{"compound": "Bi1 Sb1 Sc2 Te6", "space_group": "#6", "system": "nanosheet, 1 layer", "method": "LDA", "remark": "doubtful", "E_vac − E_VBM [eV]": 6.0}
{"compound": "Ge1 N1 Sr2 Zn1", "space_group": "#11", "system": "(010) surface, 3.8 Å film", "method": "HSE06", "E_vac − E_VBM [eV]": 2.6}
{"compound": "Sc2S3", "space_group": "Fddd", "system": "(001) surface, 16.4 Å film", "method": "PBEsol", "E_vac − E_VBM [eV]": 5.5}
{"compound": "Ga2 Mn2 Se5", "space_group": "#164", "system": "nanosheet, 1 layer", "method": "HSE06", "remark": "not the ground state", "E_vac − E_VBM [eV]": 4.5}
{"compound": "germanium monosulfide", "system": "nanosheet", "method": "HISS", "remark": "doubtful", "E_vac − E_VBM [eV]": 7.4}
{"compound": "Mo1 Se1 Te3 W1", "system": "S substitutional on Te (S_Te) (site 1 of 3) in a sheet, 1 in 18", "method": "TM", "remark": "doubtful", "E_vac − E_VBM [eV]": 5.1}
{"compound": "O4 Sb1 Sc1", "space_group": "#14", "system": "(001) surface, 7.9 Å film", "method": "LDA", "E_vac − E_VBM [eV]": 6.9}
{"compound": "LaTaN2O", "space_group": "Pmc21", "system": "(110) surface, 9.9 Å film", "method": "r2SCAN", "E_vac − E_VBM [eV]": 5.7}
{"compound": "As1 Ga1 In4 P4", "space_group": "#44", "system": "(100) surface, 6.2 Å film", "method": "PBEsol", "E_vac − E_VBM [eV]": 5.0}
{"compound": "VMoNbS6", "space_group": "Cm", "system": "sheet, 1 layer", "method": "rVV10", "E_vac − E_VBM [eV]": 6.0}
{"compound": "sodium copper trifluoride", "space_group": "#62", "system": "(100) surface, 11.1 Å film", "method": "r2SCAN+D3(BJ)", "E_vac − E_VBM [eV]": 6.7}
{"compound": "Hg2SiS4", "space_group": "I-42m", "system": "(101) surface, 15.1 Å film", "method": "r2SCAN", "E_vac − E_VBM [eV]": 6.4}
{"compound": "Ca1 Cl2 O2 Pb2", "space_group": "#12", "system": "nanosheet, 2 layers", "method": "vdW-DF2", "E_vac − E_VBM [eV]": 6.0}
{"compound": "In2 S1 Se1", "space_group": "#31", "system": "(110) surface, 7.6 Å film", "method": "mBEEF", "E_vac − E_VBM [eV]": 6.0}
{"compound": "F6 Pd1 Tl2", "space_group": "#164", "system": "(101̄1) surface, 10.4 Å film", "method": "HISS", "E_vac − E_VBM [eV]": 9.1}
{"compound": "Pb4SnSe4Te", "space_group": "Cm", "system": "(010) surface, 6.5 Å film", "method": "HSE12s", "E_vac − E_VBM [eV]": 4.8}